Simulation summary

Calculations on Cl on O's site next to interstitial F in monoclinic ZrO2 (P21/c) (charge +1, spin 1/2, on the O site with 3 Zr at a mean 2.09 Å, about C1 symmetry, nucleus: O with 3 Zr at 2.05 to 2.16 Å, 4.6 Å from the atom with the most spin) with r2SCAN on HSE06 geometries (remark: this charge is never the stable one; in a test radical the isotropic part was over 25% off the all-electron value) yield a ¹⁷O Fermi contact term of -9.58 MHz and an electron–nuclear dipolar coupling constant T for ¹⁷O (A∥ = A$_{iso}$ + 2T) of -8.36 MHz.